At the PET-MAD-S 1.6 (machine-learned potential) level, lead on the tin site (PbSn) in In7Sn2 (space group P-31m) (sublattice concentration 1/6) shows a substitution energy of -0.17 eV.

According to MS-B86bl, bismuth on the selenium site (BiSe) (next to 3 Hf) in HfZrSe2Te2 (space group P-3m1) (sublattice concentration 1/16) (remark: doubtful: it includes the strain energy of another functional's geometry) has a substitution energy of 2.49 eV.

At the DFT (PBEsol) level, Mn substituting for Nb in NbFe4Rh (space group F-43m) (1 in 4) (remark: doubtful) shows a substitution energy of 1.19 eV.

According to DFT (r2SCAN), sulfur on the oxygen site (SO) (3-fold site) in Ni5O8 (space group R-3m) (sublattice concentration 1/16) (remark: doubtful: it includes the strain energy of another functional's geometry) has a substitution energy of 1.23 eV.

According to DFT (LDA), Ge substituting for Co in B2 CoAl (space group Pm-3m) (1 in 16) (remark: doubtful: it includes the strain energy of another functional's geometry) has a substitution energy of 2.93 eV.

According to WC, gold on the palladium site (AuPd) in YScPd (space group Pnma) (sublattice concentration 1/8) (remark: doubtful: it includes the strain energy of another functional's geometry) has a substitution energy of -0.10 eV.

According to DFT (LDA), bismuth on the arsenic site (BiAs) (site 2 of 2) in orpiment (arsenic(III) sulfide) (space group P21/c) (sublattice concentration 1/16) (remark: doubtful: it includes the strain energy of another functional's geometry) has a substitution energy of -0.25 eV.

At the OFR2 level, bismuth on the scandium site (BiSc) in scandium monotelluride (space group P63/mmc) (sublattice concentration 1/16) (remark: doubtful: it includes the strain energy of another functional's geometry) shows a substitution energy of 3.60 eV.

At the PET-OMat-S (machine-learned potential) level, silicon on the phosphorus site (SiP) (site 6 of 7) in In5Al3P7As (space group R3m) (sublattice concentration 1/28) shows a substitution energy of 1.51 eV.

According to DFT (PBEsol), Ir substituting for Hf in Hf2S (space group P63/mmc) (1 in 16) has a substitution energy of 0.96 eV.

According to r2SCAN+rVV10, Mn substituting for Ga (3-fold site) in FeGa3 (space group P42/mnm) (1 in 24) (remark: doubtful: it includes the strain energy of another functional's geometry) has a substitution energy of 0.88 eV.

According to PET-OMat-S (machine-learned potential), Pd substituting for Ag (site 1 of 3) in Sr2Ag4SnGe3 (space group C222) (1 in 12) has a substitution energy of -0.80 eV.

According to DFT (r2SCAN), copper on the aluminum site (CuAl) (site 2 of 2) in Al4Zr2C5 (space group C2/m) (sublattice concentration 1/12) has a substitution energy of 3.13 eV.

According to optB86b-vdW, In substituting for Co in fluorite-type CoSi2 (space group Fm-3m) (1 in 16) (remark: doubtful: it includes the strain energy of another functional's geometry) has a substitution energy of 3.97 eV.

At the r2SCAN+D3(BJ) level, tin on the gallium site (SnGa) (site 3 of 7) in InGa7Te3Se5 (space group P3m1) (sublattice concentration 1/21) shows a substitution energy of 1.51 eV.

At the r2SCAN+rVV10 level, gallium on the aluminum site (GaAl) (site 5 of 5) in Al5P4Sb (space group Cm) (sublattice concentration 1/25) shows a substitution energy of 0.24 eV.